Computed values

[RPBE on r2SCAN geometries] cubic aluminum in Fm-3m, 1/2[1-10](110) slip (remark: not checked against measurements): unstable stacking energy, atoms relaxed only perpendicular to the fault plane = 446 mJ/m²
[DFT (r2SCAN)] cubic zinc sulfide in F-43m, 1/2[1-10](111) slip, glide set (remark: not checked against measurements): γ_usf, relaxed parallel as well as perpendicular to the slip plane = 774 mJ/m², position of the unstable stacking fault as a fraction of the slip vector (normal and lateral relaxation) = 0.75
[DFT (r2SCAN)] tetragonal copper dialuminide in I4/mcm, 1/2[1-11](121) slip, d = 1.17 Å between the atomic planes on either side of the cut (remark: not checked against measurements): unstable stacking energy, atoms relaxed only perpendicular to the fault plane = 1047 mJ/m², normalized displacement at the GSFE curve maximum, with atoms relaxed only normal to the fault plane = 0.69, τ_max (relaxed only along the normal) = 11.01 GPa
[PBEsol on r2SCAN geometries] cubic lead telluride in Fm-3m, 1/2[1-10](111) slip (remark: not checked against measurements; the crystal is soft or unstable, so it depends on the cell's height): γ_usf, relaxed parallel as well as perpendicular to the slip plane = 322 mJ/m²
[DFT (r2SCAN)] cubic iridium in Fm-3m, 1/6[11-2](111) slip (remark: not checked against measurements): unstable stacking energy, atoms relaxed only perpendicular to the fault plane = 730 mJ/m², normalized displacement at the GSFE curve maximum, with atoms relaxed only normal to the fault plane = 0.58, τ_max (relaxed only along the normal) = 12.98 GPa, generalized stacking fault energy (GSFE) at the end of the slip path, relaxed only normal to the fault plane = 438 mJ/m²
[LDA on r2SCAN geometries] hexagonal aluminum nitride in P6_3mc, 1/3[-12-10](10-10) slip, short-spacing cut, adjacent atomic layers separated by 0.90 Å (remark: not checked against measurements): unstable stacking energy, atoms relaxed only perpendicular to the fault plane = 4239 mJ/m²
[RPBE on r2SCAN geometries] hexagonal cadmium in P6_3/mmc, 1/3[-12-10](10-11) slip (remark: not checked against measurements): γ_usf, relaxed parallel as well as perpendicular to the slip plane = 152 mJ/m²
[LDA on r2SCAN geometries] cubic indium arsenide in F-43m, 1/2[1-10](111) slip, shuffle set, free-hole concentration of 10×10²⁰ cm⁻³ (remark: not checked against measurements): γ_usf, relaxed parallel as well as perpendicular to the slip plane = 666 mJ/m²